Formula & Case & Functional & Remark & Enthalpy change from the free reactants at 298 K [kJ mol⁻¹] \\
\hline
intermediate of the gas-phase ligand exchange Ru(EtCp)(dmpd) + AlH3 → RuH(EtCp) + AlH2(dmpd) & singlet, with both the old and the new bonds; dmpd: 2,4-dimethylpentadienyl & ωB97M-V//ωB97X-D3(BJ) & not checked against measurements & -118.6 \\
pre-reactive complex for gas-phase ligand exchange between MoO$_2$Cl$_2$ and AlI$_3$ to form MoO$_2$ClI and AlClI$_2$ & 2S+1 = 1 & PW6B95-D3(BJ)//ωB97X-D3(BJ) & not checked against measurements & -83.3 \\
pre-reactive complex for gas-phase ligand exchange between Rh(CH$_2$CHCH$_2$)(CO)$_2$ and AlH$_3$ to form RhH(CO)$_2$ and AlH$_2$(CH$_2$CHCH$_2$) & 2S+1 = 1 & ωB97M-V//ωB97X-D3(BJ) & not checked against measurements & -67.0 \\
product complex (PC) for the abstraction WF$_6$(g) + CH$_3$(g) → WF$_5$(g) + CH$_3$F(g) & doublet state & r2SCAN-D4//ωB97X-D3(BJ) & not checked against measurements; strong spin-orbit coupling is left out & 25.0 \\
the reactant complex of the gas-phase reaction Mo(CO)5 + SiF(OH)(OSiH3)2 → MoH(OSiF(OSiH3)2)(CO)5 & singlet; second reactant: a molecular model of a silanol beside a fluoride; surface modeled: silica & PBE0-D3(BJ)//ωB97X-D3(BJ) & not checked against measurements & -85.7 \\
the reactant complex of the gas-phase reaction Ru(cyclo[CHCHCHCHN])(EtCp) + Si(OH)(OSiH3)3 → Ru(EtCp)(OH) + Si(OSiH3)3(cyclo[NCHCHCHCH]) & singlet; second reactant: a molecular model of a lone silanol; surface modeled: silica & r2SCAN-D4//ωB97X-D3(BJ) & not checked against measurements & -60.1 \\
the reactant complex of the gas-phase ligand exchange CuCl + SiH2I2 → CuI + SiH2ClI & singlet & PW6B95-D3(BJ)//ωB97X-D3(BJ) & not checked against measurements & -103.3 \\
reactant complex of the gas-phase reaction Hf(CH3)2Cp2 + Si(OH)(CH3)(OSiH3)2 → Hf(OSi(CH3)(OSiH3)2)(CH3)2Cp + CpH & singlet; second reactant: a molecular model of a silanol beside a methyl; surface modeled: a low-k organosilicate & PW6B95-D3(BJ)//ωB97X-D3(BJ) & not checked against measurements & -30.7 \\